Crystal, Symmetry, Case, Functional, Remark, Result
rock-salt HfB, Fm-3m, -, optB88-vdW, -, C44 57.65 GPa; Poisson's ratio from the Hill-averaged bulk and shear moduli 0.279; longitudinal sound velocity v_l (polycrystalline) 5.147 km s⁻¹; polycrystalline shear wave velocity 2.850 km s⁻¹; θ_D from elastic constants 390.9 K
Ga2SeS, -, "sheet, in-plane ε_xx = ε_yy = +4.5%", PBE, doubtful, CBM depth below vacuum 4.58 eV
NbAlO4, Cmmm, -, LDA, -, formation enthalpy -3.21 eV/atom
Pd2SrAs2, I4/mmm, -, revPBE, -, mean density of states in a window of roughly ±0.2 eV centred on E_F 0.373 states/eV per atom
Bi2Se2Te, -, "sheet, in-plane ε_xx = ε_yy = +1.5%", HSE06@PBE, -, theoretical energy band gap 1.49 eV
TiMg2SiO6, R-3, "R-3 configuration, 100% heteroatomic pairs", rigid-ion Morse (force field), -, polycrystalline shear wave velocity 4.598 km s⁻¹; θ_D from elastic constants 713.0 K
GeSn2N4, R3m, -, HSE06@PBE, -, theoretical E_g^dir 1.359 eV
AlScMgO4, R3m, (0001) in-plane biaxial strain of +1.5%, PBE, -, strain energy 4.215 meV per atom; avg. in-plane stress (+ = tension) 4.113 GPa
CdMgF4, Cmmm, -, PBEsol, -, formation enthalpy -2.80 eV/atom
Al2GaBSb4, Pm, -, PBE, -, volume 26.9 Å³/atom
Y2InN3, P-3m1, at 15 GPa, GW (G0W0@LDA), -, theoretical E_g^dir 2.870 eV
ZrTaMo2Se8, -, sheet, PBE, -, mean density of states in a window of roughly ±0.2 eV centred on E_F 0.654 states/eV per atom
GeSi5, C2/m, -1% uniaxial strain along [001], PBE, -, "strain energy 1.271 meV per atom; σ (uniaxial, tension positive) -1.954 GPa"
B2 MgAu, -, +3.6% strain applied along the [001] axis, PET-OMat-S (machine-learned potential), -, "strain energy 3.343 meV per atom; σ (uniaxial, tension positive) 1.622 GPa"
Sn2GeSiO8, Cmm2, -, PBE+D3(BJ), -, formation enthalpy -1.77 eV/atom
Cd3SeTe2, I-4m2, (001) in-plane biaxial strain of +1.6%, MACE-MPA-0 (machine-learned potential), -, strain energy 1.768 meV per atom; avg. in-plane stress (+ = tension) 0.506 GPa